{"formula": "Mg₈Ir₂Ag", "sg": "C2/m", "xc": "r²SCAN", "C46 [GPa]": 2.8}
{"formula": "Au₅In₄Ge", "sg": "P1", "xc": "r²SCAN", "C45 [GPa]": -0.3, "C46 [GPa]": -3.5, "C56 [GPa]": 3.2}
{"formula": "MgMnF₆", "sg": "R3̄", "xc": "r²SCAN+U", "C11 [GPa]": 70.8, "C12 [GPa]": -15.5, "C13 [GPa]": 29.0, "C33 [GPa]": 108, "C44 [GPa]": 57.1, "C14 [GPa]": -24.6}
{"formula": "SrAgGa₂Si", "sg": "Imm2", "xc": "r²SCAN", "C44 [GPa]": 38.0, "C55 [GPa]": 49.1, "C66 [GPa]": 34.9}
{"formula": "Nb₂V₂GeSi", "sg": "P4mm", "xc": "r²SCAN", "C11 [GPa]": 239, "C12 [GPa]": 224, "C13 [GPa]": 102, "C33 [GPa]": 380, "C44 [GPa]": 111, "C66 [GPa]": 192}
{"formula": "SrV₂O₄", "sg": "Pmmn", "xc": "r²SCAN+U", "C44 [GPa]": 47.7, "C55 [GPa]": 71.6, "C66 [GPa]": 24.4}
{"formula": "AgZnAl", "sg": "Imm2", "xc": "r²SCAN", "C11 [GPa]": 100, "C12 [GPa]": 88.8, "C13 [GPa]": 61.9, "C22 [GPa]": 115, "C23 [GPa]": 77.5, "C33 [GPa]": 215}
{"formula": "Hf₂SeS₂", "sg": "Immm", "xc": "r²SCAN", "C44 [GPa]": 37.7, "C55 [GPa]": 77.1, "C66 [GPa]": 40.5}
{"formula": "Sc8CoAu2", "sg": "C2/m", "xc": "r²SCAN", "C11 [GPa]": 125, "C12 [GPa]": 44.5, "C13 [GPa]": 49.6, "C22 [GPa]": 144, "C23 [GPa]": 52.5, "C33 [GPa]": 126}
{"formula": "MgFeP₂O₇", "sg": "P1̄", "xc": "r²SCAN+U", "C11 [GPa]": 147, "C12 [GPa]": 89.1, "C13 [GPa]": 74.4, "C22 [GPa]": 271, "C23 [GPa]": 67.9, "C33 [GPa]": 197}
{"formula": "Ni₂HfSb", "sg": "P6₃/mmc", "xc": "r²SCAN", "C11 [GPa]": 274, "C12 [GPa]": 152, "C13 [GPa]": 110, "C33 [GPa]": 214, "C44 [GPa]": 78.9}
{"formula": "CsBi2Br7", "sg": "P-1", "xc": "r²SCAN+rVV10", "C11 [GPa]": 22.1, "C12 [GPa]": 10.7, "C13 [GPa]": 11.9, "C22 [GPa]": 24.9, "C23 [GPa]": 11.5, "C33 [GPa]": 27.3}